| formula | space group | system | theory | result |
|---|---|---|---|---|
| LiMnS2 | Pnnm | - | HSE | computed least direct gap 1.92 eV |
| CrNiP | Pnma | - | GGA-PBE | density 6.80 g/cm³; energy above competing phases -59 meV/atom; cohesive energy 4.64 eV/atom; states at Fermi level 0.70 per eV per atom |
| LiMgZrN2 | P3m1 | - | r²SCAN | formation energy -1.09 eV/atom |
| EuBe3Al2O7 | R3m | - | r²SCAN | computed least direct gap 1.10 eV |
| CuNiMn6O12 | P1 | - | r²SCAN | density 5.54 g/cm³; energy above competing phases 27 meV/atom; cohesive energy 4.94 eV/atom; states at Fermi level 0.43 per eV per atom |
| Cs2HgTe | Fm-3m | - | r²SCAN | density 5.42 g/cm³; energy above competing phases 5 meV/atom; cohesive energy 1.95 eV/atom |
| KGeON | Pca21 | - | HSEsol | formation energy -1.13 eV/atom |
| PuAsS | P4/nmm | - | r²SCAN | formation energy -1.63 eV/atom |
| CaCu4Mn3O12 | Im-3 | - | r²SCAN | largest atomic moment 3.14 μB; magnetisation 0.00 T; size of the spin polarisation at Fermi level 0.0 %; lead of parallel spins over the best other order -42 meV per magnetic atom |
| NaGaTi2O6 | Pm | nonmagnetic calculation | r²SCAN | density 3.70 g/cm³; cohesive energy 5.83 eV/atom |
| paraelectric tin thiohypodiphosphate | - | - | HSE | computed band gap 2.22 eV |
| CsK2Au3Bi2 | C2/m | - | HSE | computed least direct gap 1.32 eV |